Computed values

- Zn_Si substitutional defect near the amorphous SiO2–amorphous InGaZnO4 interface, model 2, 0.9 Å from interface 2 in a-SiO2, coordinated by 4 O: hybrid DFT (HSE06) (remark: one site in one model; shallow levels aren't counted; includes a wider rearrangement of the stack) lowest-formation-energy charge state with the Fermi level at the valence band edge of amorphous InGaZnO4 -1 e, most stable charge state when E_F lies at the CBM of a-InGaZnO4 -2 e
- interstitial O near the a-Al2O3/a-InGaZnO4 interface, depth 1.5 Å in a-InGaZnO4 from interface 2, q = 0: 1 Al and 1 O neighbours, q = -2: 1 Al and 2 In neighbours: DFT (r2SCAN) (remark: one site in one model; shallow levels aren't counted; includes a wider rearrangement of the stack) lowest-formation-energy charge state with the Fermi level at the valence band edge of amorphous InGaZnO4 0.00 e, most stable charge state when E_F lies at the CBM of a-InGaZnO4 -2 e